Simulation summary

SiGe (Pmm2), +1.5% biaxial strain in the (001) plane / GFN1-xTB (tight binding) / calculated band gap 0.23 eV; vs expt.: Si0.5Ge0.5 (alloy, amorphous): optical gap = 1.45 eV (film, hydrogenated a-Si,Ge:H, about 50 at.% Ge, glow discharge, Tauc plot)